Simulation summary

| crystal | symmetry | case | method | result |
|---|---|---|---|---|
| calcite CaCO3 | R-3c | gap: HSE06 | the Bethe-Salpeter equation (on r2SCAN's bands) | BSE-calculated electron–hole binding energy of the lowest-lying spin-singlet exciton 3.155 eV; energy of the first bright exciton relative to the lowest singlet exciton 1556 meV; total oscillator strength per unit volume of the lowest-energy bright exciton 0.87 per nm³; oscillator strength of the first bright exciton along its strongest polarization direction 1.3 per nm³; singlet–triplet energy gap ΔEST 289.6 meV |
| LiAlSe2 | No. 122 | - | the Bethe-Salpeter equation (on r2SCAN's bands) | BSE-calculated electron–hole binding energy of the lowest-lying spin-singlet exciton 0.206 eV; energy of the first bright exciton relative to the lowest singlet exciton 193 meV; energy of the first non-dark singlet exciton relative to the lowest singlet 141 meV; singlet–triplet energy gap ΔEST 33.8 meV |
| LiScSi2O6 | C2/c | - | the Bethe-Salpeter equation (on r2SCAN's bands) | BSE-calculated electron–hole binding energy of the lowest-lying spin-singlet exciton 1.912 eV; energy of the first bright exciton relative to the lowest singlet exciton 395 meV; energy of the first non-dark singlet exciton relative to the lowest singlet 9 meV; total oscillator strength per unit volume of the lowest-energy bright exciton 0.24 per nm³; oscillator strength of the first bright exciton along its strongest polarization direction 0.7 per nm³; singlet–triplet energy gap ΔEST 71.2 meV |
| Ca3WO6 | No. 146 | gap: HSE06 | the Bethe-Salpeter equation (on r2SCAN's bands) | BSE-calculated electron–hole binding energy of the lowest-lying spin-singlet exciton 1.677 eV; energy of the first bright exciton relative to the lowest singlet exciton 605 meV; total oscillator strength per unit volume of the lowest-energy bright exciton 0.42 per nm³; oscillator strength of the first bright exciton along its strongest polarization direction 1.3 per nm³; singlet–triplet energy gap ΔEST 307.4 meV |
| LaAuO3 | No. 57 | gap: HSE06 | the Bethe-Salpeter equation (on r2SCAN's bands) | BSE-calculated electron–hole binding energy of the lowest-lying spin-singlet exciton 1.064 eV; energy of the first bright exciton relative to the lowest singlet exciton 728 meV; total oscillator strength per unit volume of the lowest-energy bright exciton 0.21 per nm³; oscillator strength of the first bright exciton along its strongest polarization direction 0.6 per nm³; singlet–triplet energy gap ΔEST 286.3 meV |
| bertrandite (Be4Si2O7(OH)2) | - | - | the Bethe-Salpeter equation (on r2SCAN's bands) | BSE-calculated electron–hole binding energy of the lowest-lying spin-singlet exciton 0.990 eV; energy of the first bright exciton relative to the lowest singlet exciton 0.000 meV; energy of the first non-dark singlet exciton relative to the lowest singlet 0.000 meV; singlet–triplet energy gap ΔEST 292.8 meV |
| CsKCa2F6 | No. 44 | - | the Bethe-Salpeter equation (on r2SCAN's bands) | BSE-calculated electron–hole binding energy of the lowest-lying spin-singlet exciton 1.480 eV |
| KBBF (KBe2(BO3)F2) | - | - | the Bethe-Salpeter equation (on r2SCAN's bands) | BSE-calculated electron–hole binding energy of the lowest-lying spin-singlet exciton 1.416 eV; energy of the first bright exciton relative to the lowest singlet exciton 651 meV; singlet–triplet energy gap ΔEST 556.2 meV |
| La2ICl2 | No. 12 | gap: HSE06 | the Bethe-Salpeter equation (on r2SCAN's bands) | BSE-calculated electron–hole binding energy of the lowest-lying spin-singlet exciton 0.273 eV; energy of the first bright exciton relative to the lowest singlet exciton 103 meV; total oscillator strength per unit volume of the lowest-energy bright exciton 0.22 per nm³; oscillator strength of the first bright exciton along its strongest polarization direction 0.7 per nm³; singlet–triplet energy gap ΔEST 145.2 meV |
| y-Y2Si2O7 | - | gap: HSE06 | the Bethe-Salpeter equation (on r2SCAN's bands) | BSE-calculated electron–hole binding energy of the lowest-lying spin-singlet exciton 0.939 eV; energy of the first bright exciton relative to the lowest singlet exciton 237 meV; energy of the first non-dark singlet exciton relative to the lowest singlet 40 meV; total oscillator strength per unit volume of the lowest-energy bright exciton 0.89 per nm³; oscillator strength of the first bright exciton along its strongest polarization direction 2.7 per nm³; singlet–triplet energy gap ΔEST 98.0 meV |
| Li2SiF6 | No. 18 | - | the Bethe-Salpeter equation (on r2SCAN's bands) | BSE-calculated electron–hole binding energy of the lowest-lying spin-singlet exciton 2.095 eV; energy of the first bright exciton relative to the lowest singlet exciton 271 meV; energy of the first non-dark singlet exciton relative to the lowest singlet 54 meV; total oscillator strength per unit volume of the lowest-energy bright exciton 0.13 per nm³; oscillator strength of the first bright exciton along its strongest polarization direction 0.4 per nm³; singlet–triplet energy gap ΔEST 268.4 meV |
| TlBaPO4 | Pnma | - | the Bethe-Salpeter equation (on r2SCAN's bands) | BSE-calculated electron–hole binding energy of the lowest-lying spin-singlet exciton 0.844 eV; energy of the first bright exciton relative to the lowest singlet exciton 26 meV; energy of the first non-dark singlet exciton relative to the lowest singlet 26 meV; total oscillator strength per unit volume of the lowest-energy bright exciton 3.19 per nm³; oscillator strength of the first bright exciton along its strongest polarization direction 9.6 per nm³; singlet–triplet energy gap ΔEST 538.5 meV |